Compound; Symmetry; Case; Functional; Remark; Lowest resonant phonon-scattering frequency (sharp or broad, from the scattering phase shifts) [THz]
IGZO; #160; Au_In, ordered host, defect in charge state 0; PBEsol (partly with r²SCAN force constants) + T-matrix; "not checked against measurements; the real, disordered material conducts heat much less well"; 3.0
4H-carborundum; #186; Nb_Si, 4H polytype, quasicubic silicon site, +1 charge state; PBEsol (partly with r²SCAN force constants) + T-matrix; "not checked against measurements; the defect's scattering is probably a little low; a charged defect's resonance can depend on the cell's size; from a small supercell, whose images affect the defect strongly"; 4.4